{"formula": "WPd6Zn", "sg": "P4/mmm", "xc": "MACE-MPA-0 (machine-learned potential)", "stiffness matrix element C44 [GPa]": 102.9, "VRH Poisson's ratio": 0.305, "polycrystalline longitudinal elastic wave velocity vl [km/s]": 4.898, "polycrystalline transverse sound velocity [km/s]": 2.592, "Debye temperature from elastic wave velocities [K]": 348.8}
{"formula": "Pb3Sn2SeTe4", "sg": "I4mm", "case": "+2.4% uniaxial strain along [100], other dimensions held", "xc": "HSE", "calculated energy band gap [eV]": 0.46}
{"formula": "MgCdZn4O6", "sg": "P3m1", "xc": "WC", "remark": "doubtful: it includes the strain energy of another functional's geometry", "enthalpy of formation [eV atom⁻¹]": -1.56}
{"formula": "Al2 As1 P1 Se6 Te2", "sg": "P1", "case": "lattice fixed to that of Ga2AsPSe6Te2", "xc": "GGA-PBEsol", "remark": "doubtful", "orientationally averaged electronic relative permittivity εr,∞": 12.39, "long-wavelength index of refraction (isotropic average)": 3.520}
{"formula": "Cu1 Rb1 Se1", "sg": "I4/mmm", "xc": "AK13", "calculated minimum direct band gap [eV]": 2.205}
{"formula": "C1 F1 O3 Rb1 Sr1", "sg": "P-6m2", "xc": "HSE", "calculated energy band gap [eV]": 5.95}
{"formula": "C1 Ge2 Sn7", "sg": "R3m", "xc": "r²SCAN", "density of states within about 0.2 eV of the Fermi energy [states/eV per atom]": 0.167}
{"formula": "BaSrZr2O6", "sg": "P-6m2", "xc": "HSE", "calculated energy band gap [eV]": 4.70}